Computed values

r2SCAN meta-GGA run on Mg3BeS4 (space group I-42m) finished: ρ = 2.15 g/cc, E_compound − E_competing phases = 60 meV per atom, cohesive energy of the solid = 4.09 eV per atom
r2SCAN meta-GGA run on Ni7Sn (space group P-6m2) finished: ρ = 9.45 g/cc, E_compound − E_competing phases = 85 meV per atom, cohesive energy of the solid = 4.46 eV per atom, Fermi-level density of states = 1.19 per eV per atom
r2SCAN meta-GGA run on Ca4MgAl2Si3O14 (space group P1) finished: ρ = 3.00 g/cc, E_compound − E_competing phases = 35 meV per atom, cohesive energy of the solid = 6.22 eV per atom [observed: Ca4MgAl2Si3O14 (melilite, P-421m): density 2.95 g/cm³]
r2SCAN meta-GGA run on Pd2CdAl (space group P4/mmm) finished: ρ = 9.40 g/cc, E_compound − E_competing phases = -15 meV per atom, cohesive energy of the solid = 3.94 eV per atom, Fermi-level density of states = 0.35 per eV per atom
r2SCAN meta-GGA run on Sc3Cu4Si4 (space group Immm) finished: ρ = 5.08 g/cc, E_compound − E_competing phases = -34 meV per atom, cohesive energy of the solid = 4.86 eV per atom, Fermi-level density of states = 0.20 per eV per atom
r2SCAN meta-GGA run on Ba3P2O6 (space group R-3m), ISPIN = 1 finished: ρ = 4.56 g/cc, cohesive energy of the solid = 5.13 eV per atom
r2SCAN+rVV10 run on BeAl2SiN4 (space group Pmn2_1), ISPIN = 1 finished: ρ = 3.27 g/cc, cohesive energy of the solid = 5.96 eV per atom
r2SCAN meta-GGA run on K2GeTe3O12 (space group R-3m) finished: ρ = 4.86 g/cc, E_compound − E_competing phases = -63 meV per atom, cohesive energy of the solid = 4.00 eV per atom
r2SCAN meta-GGA run on RbZn4P3 (space group P4/mmm) finished: ρ = 4.43 g/cc, E_compound − E_competing phases = -19 meV per atom, cohesive energy of the solid = 2.50 eV per atom
r2SCAN+rVV10 run on MgInAlTe4 (space group I-4) finished: ρ = 4.78 g/cc, E_compound − E_competing phases = -3 meV per atom, cohesive energy of the solid = 3.24 eV per atom
r2SCAN meta-GGA run on ScPt2Si (space group Cmcm) finished: ρ = 12.11 g/cc, E_compound − E_competing phases = -4 meV per atom, cohesive energy of the solid = 6.23 eV per atom, Fermi-level density of states = 0.25 per eV per atom
r2SCAN+rVV10 run on BiAsTe3 (space group R3m) finished: ρ = 7.00 g/cc, E_compound − E_competing phases = 29 meV per atom, cohesive energy of the solid = 2.71 eV per atom
r2SCAN+U+rVV10 run on MgW2O6 (space group Pmn2_1) finished: ρ = 7.87 g/cc, E_compound − E_competing phases = 139 meV per atom
r2SCAN meta-GGA run on CdBeS2 (space group I-42d) finished: ρ = 4.04 g/cc, E_compound − E_competing phases = 35 meV per atom, cohesive energy of the solid = 3.67 eV per atom
r2SCAN+D4 run on Bi3SbTe6 (space group Cm) finished: ρ = 7.21 g/cc, E_compound − E_competing phases = -1 meV per atom
r2SCAN meta-GGA run on Sr5Ta4O15 (space group P-3m1) finished: ρ = 7.27 g/cc, E_compound − E_competing phases = 14 meV per atom, cohesive energy of the solid = 6.79 eV per atom